Simulation summary

compound & space group & system & functional & remark & result \\
\hline
Mn3TeO8 & C2/m & N substituting for O (site 1 of 3), 12.5% N & r2SCAN meta-GGA & not the ground state & electronic density of states near the Fermi level (within about 0.4 eV) 0.114 states/eV per atom; spin polarisation in the vicinity of the Fermi level 91.72 %; cell spin magnetic moment 10 Bohr magnetons; max. atomic spin moment m$_s$ 3.297 Bohr magnetons \\
Ag$_3$AuY$_2$ & P4mm, No. 99 & point defect Sr$_{\mathrm{Y}}$ (next to 6 Ag and 4 Au), 1 out of 8 & GGA-PBEsol & - & electronic density of states near the Fermi level (within about 0.4 eV) 0.376 states/eV per atom \\
Cu$_6$YGe$_2$ & P4/mmm, No. 123 & - & GGA-PBEsol & - & electronic density of states near the Fermi level (within about 0.4 eV) 0.323 states/eV per atom \\
CaFeIrP2 & I-4m2 & - & r²SCAN+SOC & - & electronic density of states near the Fermi level (within about 0.4 eV) 0.359 states/eV per atom \\
InAgY$_4$ & P4/mmm, No. 123 & - & r2SCAN meta-GGA & - & electronic density of states near the Fermi level (within about 0.4 eV) 1.141 states/eV per atom \\
spinel VMg$_2$O$_4$ & - & point defect Hf$_{\mathrm{V}}$, 1 out of 4 & GAM & - & electronic density of states near the Fermi level (within about 0.4 eV) 0.283 states/eV per atom; spin polarisation in the vicinity of the Fermi level 99.95 %; cell spin magnetic moment 2.999 Bohr magnetons; max. atomic spin moment m$_s$ 1.160 Bohr magnetons \\
AuLa$_4$Br$_5$ & C2/m, No. 12 & point defect Te$_{\mathrm{Br}}$ (site 2 of 3), 1 out of 15 & HSE06 hybrid DFT & - & electronic density of states near the Fermi level (within about 0.4 eV) 0.335 states/eV per atom \\
ordered Ga$_{0.5}$Al$_{0.5}$Sb & C222, No. 21 & point defect Te$_{\mathrm{Sb}}$, doped with 6.25% tellurium & rev-vdW-DF2 & - & electronic density of states near the Fermi level (within about 0.4 eV) 0.393 states/eV per atom \\